Calculated properties

| crystal | space group | functional | remark | E_mix (ref. Cs2CoF6 and Cs2CoCl6, both Fm-3m) [meV/atom] |
|---|---|---|---|---|
| tetragonal Cs2CoCl5F | I4mm | r2SCAN meta-GGA | doubtful: the reference from which the result counts may be unsound | 6.072 |
| tetragonal Cs2CoClF5 | I4mm | DFT (PBEsol) | doubtful: the cell and its end members may not have kept one structure | 23.54 |